Simulation summary

At the r²SCAN-D4//ωB97X-D3(BJ) level, the gas-phase proton-transfer reaction AlF3 + CH3OH → Al(CH3O)F2 + HF shows a molar reaction enthalpy ΔrH at T = 298 K of 42.7 kJ mol⁻¹. At the r²SCAN+rVV10 level, one Kr atom in hydrogenated amorphous carbon (a-C:H, 36 at.% H, C96H54 cell) (at one cell's lowest site, centred 2.34 Å from the nearest atom of the undisturbed glass, closest contact Kr to H 2.44 Å, at rest) (remark: the glass is a bond-switching model) shows a q_Bader(Kr) of 0.01 e, a displacement of the most displaced atom of the amorphous host of 0.28 angstrom and a ΔE_strain of the amorphous host of 0.16 eV. According to r2SCAN meta-GGA, an In atom (bonded to 4 O; 3.15 Å from the defect) at interstitial H (charge +1; as a hydroxyl; nearest metals Ga at 2.4 Å, Ga at 2.5 Å, In at 2.5 Å, In at 2.6 Å and Ga at 3.1 Å) in indium gallium oxide (amorphous, 1 In per 1 Ga) (remark: not checked against measurements; a learned potential made the glass; without the cell's charged background, about 0.2 eV higher per unit of positive charge; with the core hole its sign may differ) has an In 1s binding energy shift in the initial-state approximation, relative to the In mean in the pristine film of 0.30 eV and an In 1s binding energy shift in the initial-state approximation, relative to the same atom without the defect of 0.08 eV. According to r2SCAN meta-GGA, a free-standing 0.61 nm diameter [100] nanowire of NiSi2 (space group Fm-3m) (12 atoms per repeat, as Ni4Si8, 300 K, current along the wire) (remark: not checked against measurements; partly reconstructed from the ideal cut; magnetic here, unlike the bulk, perhaps spuriously; another spin state competes) has a ballistic conductance of 2.44 G₀, a ballistic conductance per unit cross-sectional area of 0.653 ×10¹⁵ S/m², a ballistic conductance per unit area relative to bulk of 1.25, a conductivity ratio σ/σ_bulk assuming equal, constant relaxation times of 0.852 and a majority-spin ballistic conductance fraction G_maj/(G_maj + G_min) of 58 %. At the r2SCAN meta-GGA level, the 180° domain wall on (110) in tetragonal PbTiO3 (at -2% biaxial strain across the polar axis) (remark: not checked against measurements) shows a σDW of 281.5 mJ/m², a domain-wall migration barrier per unit area of 565.1 mJ/m² and a polarization jump across the domain wall of 254.0 μC cm⁻². At the optB88-vdW//rev-vdW-DF2 level, the decomposition of surface-bound WCl6 to surface-bound WCl5 and chlorine adatom on W(110) (remark: the same calculation in rev-vdW-DF2 missed its lab check; it probably has a faster way to split) shows an ETS − EIS, with the adsorbed reactant as initial state of 0.11 eV and an apparent activation energy relative to the gas-phase reactant of -3.07 eV. At the DFT-LDA level, t-phase ZrO2 (P42/nmc) with 3.12% Pb (cation-site basis) and 1.56% compensating O vacancies (O-site basis) (stress-free, one quasi-random Zr31PbO63 cell) (remark: not checked against measurements) shows a min(apc, bpc, cpc) of 5.043 angstrom, a middle pseudocubic lattice parameter of 5.043 angstrom and a longest pseudocubic axis of 5.123 angstrom. At the HSE06 on r²SCAN geometries level, an O atom (bonded to 1 Ga and 3 Zn; 3.77 Å from the defect) at interstitial H (charge -1; as a hydroxyl; nearest metals Ga at 2.4 Å, Zn at 2.6 Å, Zn at 2.8 Å, In at 2.9 Å and Ga at 3.0 Å) in amorphous In-Ga-Zn oxide (In:Ga:Zn = 4:2:3) (remark: such values missed their lab check; a learned potential made the glass; metals trap two of the electrons, and in HSE06 such forms are almost never as stable as charge +1; the sign means little, as η is near 1) shows a ¹⁷O quadrupole coupling constant (C_Q) of -3.42 MHz. According to rev-vdW-DF2, the reaction Ir(hfac)(CO)2* → Ir(CF3C(O)CC(CF3)O)(CO)2* + H* on Ir(211) (hfac: hexafluoroacetylacetonate) (remark: this method puts whole depositions too far uphill) has a reaction energy E_rxn, non-interacting separate adsorbates of -0.13 eV. At the optB88-vdW//rev-vdW-DF2 level, O2 adsorbed on the Si-terminated Mo5Si3(110) surface (remark: the same calculation in rev-vdW-DF2 missed its lab check; some starts fell apart, so it may be short-lived) shows an adsorbate binding energy (negative = attractive) of -2.86 eV and a reaction energy of formation from gaseous H2O and gaseous H2 of 1.91 eV. According to transition-state theory on r²SCAN+rVV10, the reaction SiH2CH3* + H* → SiH2* + CH4(g) (elimination from an adsorbed fragment; the group's CH3 leaves with the other site's H) at the two atoms of one dimer (Si-SiH2CH3 and Si-H) on H-terminated Si(001)-(2×1) except at the reaction site (2.36 nm² cell) (remark: not checked against measurements; may be too high, as the path was followed without spin) has a log10 of the rate constant in s⁻¹ at 400 °C of -8.4, a log10 of the rate constant in s⁻¹ at 600 °C of -3.5, a log10 of the rate constant in s⁻¹ at 800 °C of -0.5 and a log10 of the rate constant in s⁻¹ at 1000 °C of 1.7. According to scalar-relativistic CCSD(T), a neutral N atom interacting with a neutral Sc atom in vacuum (lowest electronic state found, relative to the separate atoms) (remark: not checked against measurements; the basis may hold a barely bound electron too tightly) has an E_int at R = 0.5 Å of 388.0 eV. At the optB88-vdW//rev-vdW-DF2 level, the decomposition of surface-bound MoO3 to surface-bound MoO2 and oxygen adatom on Mo(111) (remark: the same calculation in rev-vdW-DF2 missed its lab check) shows an ETS − EIS, with the adsorbed reactant as initial state of 0.78 eV and an apparent activation energy relative to the gas-phase reactant of -7.00 eV. At the PBEsol ΔSCF on r²SCAN+rVV10 geometries level, a C atom (in C9H17N2Zr; bonded to 3 H and N; one of 4 alike) of the adsorbed product of the step N-H* + ZrCp(NMe2)3 → N-Zr(C5H5)(NMe2)2* + HNMe2 on NH2- and NH-covered beta-phase Si3N4(0001) (6.0 and 6.0 per nm², respectively) (coverage 0.67 per nm²) (remark: not checked against measurements; the product may have lower forms) shows a ΔBE(C 1s) relative to C bound to 3 H and N in CpZr(NMe2)3 vapor of -1.15 eV. At the transition-state theory on optB88-vdW//r²SCAN+rVV10 level, hexanethiol adsorbed on OH-terminated amorphous SiO2 (4.1 OH nm⁻²) (1.45 nm² cell) (remark: not checked against measurements; one patch of a glass that a learned potential made; the slab has a lower form) shows a kB T² d ln k_des/dT for molecular desorption at 250 °C of 1.18 eV, a log10 of the first-order rate constant for molecular desorption in s⁻¹ at 150 °C of 3.9, a log10 of the first-order rate constant for molecular desorption in s⁻¹ at 250 °C of 6.6, a log10 of the first-order rate constant for molecular desorption in s⁻¹ at 350 °C of 8.4 and a log10 of the first-order rate constant for molecular desorption in s⁻¹ at 450 °C of 9.7. According to rev-vdW-DF2, SiHC(CH3)(NCH3)2 on the (0001) surface of cobalt (remark: some starts fell apart, so it may be short-lived) has an adsorbate Si–H bond length of 1.68 angstrom. At the scalar-relativistic r²SCAN level, a neutral Se atom interacting with a neutral Ru atom in vacuum (lowest electronic state found, positive if the Ru end is positive) shows a dipole at 1.3 Å internuclear separation of -1.18 D, a dipole at 1.4 Å internuclear separation of -0.65 D, a dipole at 1.5 Å internuclear separation of -0.26 D, a dipole at 1.6 Å internuclear separation of 0.07 D, a dipole at 1.8 Å internuclear separation of 1.96 D and a dipole at 2 Å internuclear separation of 2.77 D. At the DD-PBE0 on HSE06 geometries level, the zirconium self-interstitial in baddeleyite (ZrO2) (charge +3, spin 1/2, about C1 symmetry, nucleus: Zr with 7 O at 2.01 to 2.36 Å and 1 Zr at 2.57 Å, 2.57 Å from the atom with the most spin) (remark: hardly checked against measurements for such a metal; the orbital term is left out, and may be large; the isotropic part lacks core polarization) shows an axial hyperfine parameter b of ⁹¹Zr (defined by A∥ = a + 2b) of -17.0 MHz. According to r²SCAN+rVV10, an antiparallel bilayer of SnSe2 with its upper layer shifted 1/6 of the cell's long diagonal from AbC CbA stacking (sites lettered from the bottom, anions in capitals, AbC AcB is at 1/3) (remark: not checked against measurements) has a total energy relative to the AbC AcB stacking of 57.20 meV per unit cell, a spacing of the atomic planes bounding the van der Waals gap of 3.579 angstrom and an electrostatic potential jump from the vacuum below to the vacuum above of 4.7 mV. According to HSE06 + Boltzmann transport with a constant relaxation time, Sc2Au2Sn (space group #127) (r2SCAN structure) (remark: the same calculation in r2SCAN missed its lab check on Hall coefficients for a constant mean free path; so anisotropic that a polycrystal's value can lie far from the mean) has an ordinary Hall coefficient R0 at 295 K in a weak field parallel to a (negative for electron-like carriers) of -1.26 ×10⁻¹⁰ m³/C, an ordinary Hall coefficient R0 in the low-field limit (T = 295 K, H ∥ c, negative for electrons) of 6.99 ×10⁻¹⁰ m³/C and a direction-averaged ordinary low-field Hall coefficient RH at 295 K (negative for electrons) of 1.49 ×10⁻¹⁰ m³/C. At the rev-vdW-DF2//r²SCAN+rVV10 level, the ligand transfer Cl* + H(Me2amd) → Me2amd* + HCl (Me2amd = N,N'-dimethylacetamidinate), which hands Me2amd to a top Cu atom (originally bonded to 4 Cl) on (001) CuCl2 surface (1.67 nm² cell) (remark: not checked against measurements; a lower magnetic state may exist; a surface atom is also pulled from its site; its electronic state is in doubt; the product has a lower form) shows a ΔE_rxn (separated reactants → separated products) of 0.98 eV and an energy change on desorption of the gaseous product of 0.14 eV. According to RPBE ΔSCF on r²SCAN+rVV10 geometries, a surface Cu atom (bonded to 9 Cu, and to Cl of the adsorbate; level with the adsorbate-free surface's top heavy atom; one of 6 alike) beside reacted SOCl2 (split into OS (on Cu) and 2 × Cl (on Cu)) on clean Cu(111) (coverage 1.14 per nm²) (remark: other products may be lower) has a Cu 2p3/2 BE (vs. EF, one-point calibration to experiment) of 932.62 eV and a Cu 2p3/2 chemical shift referenced to the substrate's own Cu 2p3/2 line of -0.19 eV. At the r²SCAN+rVV10 level, a free-standing (001) film of 4 cation layers cut from monoclinic (P21/c) Hf0.5Zr0.5O2 (Hf and Zr in alternate planes, with 2 × (O replaced by 2 F) on each face per 27 Å² cell) (remark: not checked against measurements) shows a bulk-referenced out-of-plane strain between cation planes 1 and 2 (labeled from the higher-vacuum-level side) of 1.5 %, a bulk-referenced out-of-plane strain between cation planes 2 and 3 (labeled from the higher-vacuum-level side) of 0.1 % and a bulk-referenced out-of-plane strain between cation planes 3 and 4 (labeled from the higher-vacuum-level side) of 1.6 %. According to r2SCAN meta-GGA, wurtzite AlN with Hf on 18.8% of the cation sites and compensating vacancies on 6.25% of the cation sites (stress-free, one quasi-random Al36Hf9N48 cell) has a longitudinal wave velocity along the c axis at constant electric displacement of 7.53 km/s.